First-principles data

DFT (PBEsol) gives GeSbZr (space group #129) a density of states within about 0.2 eV of the Fermi level of 0.344 states/eV per atom.
DFT (PBE) predicts that vanadium substituting for Ti in Ba3HfO9Ti2 (space group #25) (1 in 4) has a calculated widest gap near the Fermi level of 1.315 eV and a calculated gap between filled and empty levels of 0.140 eV.
DFT (PBEsol) gives In substituting for Zn in ZnMn2S4 (space group I41/amd) (1 in 4) a lattice constant a of 6.862 Å, a lattice constant c of 9.694 Å, a mean distance from the doped site to its 4 nearest neighbours of 2.436 Å and a change in volume per atom of 2.120 %.
SevenNet-0 (machine-learned potential) gives Cu2Ga2SSe3 (space group #139) a formation energy of -0.21 eV/atom.
In experiments on bulk Ag2O (Pn-3m), the band gap is 1.2 eV (approximate value). HSEsol predicts that the (111) surface of cubic Ag2O (space group Pn-3m) (10.9 Å film) has a calculated band gap of 1.48 eV.
DFT-LDA predicts that N substituting for O (N_{O}) (next to 2 Al and 2 In) in AlInO3 (space group #155) (1 in 24) has a net spin moment of the cell of 1 μB and a largest spin moment on one atom of 0.739 μB.
r2SCAN meta-GGA predicts that Sn3Ge3N8 (space group P-6) (remark: doubtful) has a hole mass (harmonic mean over directions) of 1.747 m_e.
MACE-MPA-0 (machine-learned potential) gives the (100) surface of PtNi4 (space group C2/m) (3.6 Å film) a surface energy of 1.91 J/m2.
PET-OMat-S (machine-learned potential) gives an ultrathin sheet of Hf2Se6Ti (space group #148) (1 layer) (remark: doubtful: it includes the strain energy of another functional's geometry) a formation energy of -1.26 eV/atom.
DFT (PBEsol) gives ordered In0.5Ga0.5Sb (11-20) (space group #156) (8.9 Å film) an ionization potential of 4.80 eV.
LAK gives a sheet of In3Ga3S3TeSe2 (remark: doubtful: it includes the strain energy of another functional's geometry) a formation energy of -0.67 eV/atom.
DFT (PBE) gives an ultrathin sheet of indium(II) telluride an ionization potential of 5.41 eV.
DFT (PBEsol) gives neutral O at an interstitial site (O_{i}) in elemental rhodium (space group #194) (36-atom cell) a largest shift of a host atom of 0.305 Å.
revTPSS predicts that an ultrathin sheet of Al2NP has an ionization potential of 4.56 eV.
optB88-vdW predicts that an ultrathin sheet of HfSe6SnZr (space group #149) (1 layer) has an ionization potential of 5.96 eV.
DFT (PBEsol) predicts that rock-salt titanium(III) nitride (001) (space group #225) (12.6 Å film) has a density of states within about 0.2 eV of the Fermi level of 0.347 states/eV per atom.
r2SCAN meta-GGA predicts that a neutral C vacancy (V_{C}) in CHfN2Zr2 (space group #156) (24-atom cell, from the pure elements) has a formation energy of 2.23 eV.
DFT (PBEsol) gives a neutral Ag vacancy (V_{Ag}) in AgBr4Cu3 (space group #111) (under -2% of biaxial strain in the (001) plane (on the ordered crystal's own axes), 32-atom cell) a calculated widest gap near the Fermi level of 0.393 eV and a calculated gap between filled and empty levels of 0.000 eV.
rVV10 gives NbW3Se8 (space group Pmm2) a volume of 21.7 Å³/atom.
PBEsol0 gives C substituting for N (C_{N}) (site 4 of 4) in MgN4Si2Zn (space group #7) (1 in 16) a calculated widest gap near the Fermi level of 2.738 eV, a calculated gap between filled and empty levels of 2.654 eV, a net spin moment of the cell of 1 μB and a largest spin moment on one atom of 0.350 μB.
DFT (PBEsol) gives Al2N5Sc2Y (space group #12) (remark: doubtful) an electron effective mass of 0.30 m_e.
DFT (PBE) gives ordered Mg0.5Zn0.5Se (space group #156) a static dielectric constant of 9.1.
DFT (PBEsol) predicts that GeRu2Zn (110) (space group #123) (4.2 Å film) has a work function of 4.77 eV.
rev-vdW-DF2 predicts that an ultrathin sheet of CdI2-type platinic oxide (4 layers) has an electron effective mass of 0.92 m_e.
PBE0 predicts that ordered Zr0.5Hf0.5O2 (space group #115) has a calculated widest gap near the Fermi level of 6.728 eV and a calculated gap between filled and empty levels of 6.728 eV.
Experiment gives bulk CsCl (CsCl type, Pm-3m) a band gap of 8.3 eV (mostly low-temperature values). WC predicts that the (110) surface of rock-salt CsCl (space group Fm-3m) (7.5 Å film) has a calculated smallest direct gap of 4.423 eV.
SevenNet-l3i5 (machine-learned potential) gives stannic sulfide (space group #227) a longitudinal speed of sound in a polycrystal of 3.897 km/s, a transverse speed of sound in a polycrystal of 2.206 km/s and an elastic Debye temperature of 251.8 K.
HSE06@PBE gives a (001) film of AlN (about 8 Å thick) an electron affinity of 1.22 eV.
DFT (PBE) predicts that PtPdGeSi (space group Pmc21) has a density of states within about 0.2 eV of the Fermi level of 0.259 states/eV per atom.
DFT-LDA predicts that a neutral Sb-on-In antisite in a sheet of InSbSe3 (20-atom cell, from the pure elements) (remark: doubtful: it includes the strain energy of another functional's geometry) has a formation energy of 0.55 eV.
PW91 predicts that Ti4Al3Si4Ge (space group C2) has a volume of 15.4 Å³/atom.
MACE-MPA-0 (machine-learned potential) gives CsAgCl2 (space group P4/mmm) an energy of mixing from CsCl and AgCl in the Fm-3m structure of 216.5 meV/atom.